First-principles data

We ran r²SCAN+rVV10 on the (311) surface of Zr2ReTc in Fm-3m and found that its surface energy is 2.63 J/m².
When the (100) surface of V3AlH in Pm-3m is calculated with r²SCAN+rVV10, the surface energy is 2.63 J/m².
When the (111) surface plane of Hf2ReAl in Fm-3m is calculated with r²SCAN+rVV10, the surface energy is 2.43 J/m².
We ran DFT (PBE) on the (10-10) surface plane of NiAs-type titanium monosulphide and found that its surface energy is 1.06 J/m².